Formula & Space group & Theory & Result \\
\hline
Nb$_{5}$Pd & Cmmm & r2SCAN meta-GGA & formation enthalpy -0.1 eV atom⁻¹ \\
B$_{4}$H$_{16}$KY & Cmcm & r2SCAN meta-GGA & D$_{calc}$ 1.24 g/cm3 \\
Bi$_{2}$Pd$_{4}$Sr & P4$_{2}$/mnm & r2SCAN meta-GGA & mean net atomic charge of Sr from Bader analysis 1.38 e; mean net atomic charge of Pd from Bader analysis -0.34 e; mean net atomic charge of Bi from Bader analysis -0.02 e \\
C16H16BFeP & P-1 & r2SCAN+rVV10 & mean Fe Bader volume 10.4 Å3; mean B Bader volume 4.1 Å3; mean C Bader volume 11.4 Å3; mean P Bader volume 10.6 Å3; mean H Bader volume 7.6 Å3 \\
CaCo$_{3}$O$_{14}$P$_{4}$ & P2$_{1}$/c & r2SCAN+U & m$_{h}$* along b 12 m₀; hole band mass in a direction inclined at 15° to [001] 18 m₀; hole eff. mass (15° from bc-plane normal) 42 m₀ \\
MgRh6P4 & P-6m2 & r2SCAN meta-GGA & perceptual lightness L* 73; redness (a*) 3; b* value -1; C* value in CIELAB color space 3 \\
Ba$_{3}$Fe$_{3}$NbO$_{14}$Si$_{2}$ & P321 & HSE06 hybrid DFT & theoretical minimum direct energy gap 4.23 eV \\
Ce$_{2}$PdS$_{4}$ & Fdd2 & r2SCAN meta-GGA & highest spin moment in any atom-centred sphere 0.18 μB; average spin splitting in the highest 1 eV of occupied states 0.006 eV; avg. spin splitting (CBM to CBM + 1 eV) 0.008 eV; total energy of the lowest non-AM ordering minus that of the lowest AM ordering 0.0 meV per magnetic atom \\
PdPt$_{3}$S$_{6}$Tl$_{2}$ & P-3m1 & r2SCAN meta-GGA & NN Pt–S separation 2.35 angstrom; NN Pd–S separation 2.42 angstrom; NN Tl–Pt separation 3.05 angstrom \\
C$_{2}$GaSV$_{4}$ & P-6m2 & r2SCAN meta-GGA & magnetic moment per atom 0.0 μ_B/atom \\
Rb$_{2}$Se$_{2}$SnTe & P-1 & r2SCAN+rVV10 & energy above the convex hull 5 meV/atom; crystal binding energy relative to isolated atoms 3.16 eV atom⁻¹; D$_{calc}$ 4.19 g/cm3; ΔE$_{f}$ with SOC -0.984 eV atom⁻¹ \\
Y3AlGe2 & Pnma & r2SCAN meta-GGA & magnetic moment per atom 0.1 μ_B/atom \\
Cl$_{5}$CuRbTl$_{2}$ & I422 & r2SCAN+U+rVV10 & magnetic moment per atom 0.0 μ_B/atom \\
KO$_{8}$Se$_{2}$Tb & P-3 & r2SCAN meta-GGA & NN Se–O separation 1.61 angstrom; NN Tb–O separation 2.25 angstrom; NN K–O separation 3.05 angstrom \\
BaPb$_{5}$S$_{6}$ & C2/m & r2SCAN+rVV10 & barium electric field gradient (V$_{zz}$) -1.73 ×10²¹ V/m²; EFG asymmetry (Ba) 0.02; magnitude of e²qQ/h at the Ba site 9.87 MHz; highest Ba NQR frequency 4.93 MHz \\
Rh$_{2}$Ti$_{3}$V & P4/mmm & r2SCAN meta-GGA & bulk modulus 175 GPa \\
NdPtAl & Pnma & r2SCAN meta-GGA & Nd 5d PDOS at E$_{F}$ (states/eV/Nd atom) 0.83; Pt 5d PDOS at E$_{F}$ (states/eV/Pt atom) 0.17; Al 3p PDOS at E$_{F}$ (states/eV/Al atom) 0.50 \\
NaCo5S8 & C2/m & r2SCAN + SOC & valence-band spin splitting 0.00 meV; spin-splitting coefficient α$_{VB}$ 0.00 eV Å; magnitude of the conduction-band spin splitting 0.00 meV; conduction-band spin-splitting constant α 0.00 eV Å \\
beta-CuH$_{4}$O$_{4}$P$_{2}$ & - & r2SCAN+rVV10 & m$_{h}$* (DOS) 12 m₀; valence-band effective DOS at 300 K 1.1e+21 per cm³; energy separation to the next valence band of the same spin 0.00 eV \\
Ag$_{2}$Cr$_{3}$S$_{8}$Ta & P222$_{1}$ & r2SCAN meta-GGA & saturation magnetization 0.38 T; spin polarization at the Fermi level 57 % \\
Ba2Pt2Sn & C2/c & r2SCAN meta-GGA & per-atom electron population of the occupied Sn(5p) states 3.3; centroid of the occupied Sn 5p PDOS (E$_{F}$ = 0) -2.61 eV \\
B$_{4}$CaW & Pbam & r2SCAN meta-GGA & d$_{NN}$(B–B) 1.80 angstrom; NN W–B separation 2.33 angstrom; NN Ca–B separation 2.65 angstrom \\
Y2Ir3Ge5 & Ibam & r2SCAN meta-GGA & Y 4d PDOS at E$_{F}$ (states/eV/Y atom) 0.42; Ir 5d PDOS at E$_{F}$ (states/eV/Ir atom) 0.34; Ge 4s PDOS at E$_{F}$ (states/eV/Ge atom) 0.033; Ge 4p PDOS at E$_{F}$ (states/eV/Ge atom) 0.23 \\
MgFeSn2 & Cmcm & r2SCAN meta-GGA & magnetic moment per atom 0.0 μ_B/atom \\
AgBr$_{8}$CeNa$_{2}$ & P-1 & r2SCAN+rVV10 & mean Na Bader volume 9.4 Å3; mean Ag Bader volume 18.5 Å3; mean Ce Bader volume 18.8 Å3; mean Br Bader volume 38.7 Å3 \\
AgBa$_{4}$In & C2/c & r2SCAN meta-GGA & NN Ba–Ag separation 3.37 angstrom; NN Ba–In separation 3.62 angstrom \\
BiPd$_{2}$Sc$_{2}$ & P4/mbm & r2SCAN meta-GGA & reflectivity for light of wavelength 450 nm 55 %; reflectivity for light of wavelength 550 nm 59 %; reflectivity for light of wavelength 633 nm 60 %; reflectivity for light of wavelength 650 nm 60 % \\
Au$_{3}$Zr$_{4}$ & I4/mmm & r2SCAN meta-GGA & formation enthalpy -0.5 eV atom⁻¹ \\
Ca$_{2}$InSi$_{2}$ & P4/mbm & r2SCAN meta-GGA & magnitude of e²qQ/h at the In site 117 MHz; highest In NQR frequency 19.5 MHz; silicon electric field gradient (V$_{zz}$) -4.35 ×10²¹ V/m²; EFG asymmetry (Si) 0.52 \\
Rb2CaCrCl6 & I4/mmm & r2SCAN+U+rVV10 & volume 28 Å^3/atom \\
Hf3B4 & Immm & r2SCAN meta-GGA & elastic stiffness constant C$_{44}$ 215 GPa; elastic stiffness constant C$_{55}$ 219 GPa; elastic stiffness constant C$_{66}$ 230 GPa \\
AgIn$_{3}$Sn$_{4}$Sr$_{2}$ & P-4m2 & r2SCAN meta-GGA & per-atom electron population of the occupied Sn(5s) states 1.4; centroid of the occupied Sn 5s PDOS (E$_{F}$ = 0) -7.43 eV; per-atom electron population of the occupied Sn(5p) states 3.0; centroid of the occupied Sn 5p PDOS (E$_{F}$ = 0) -2.90 eV \\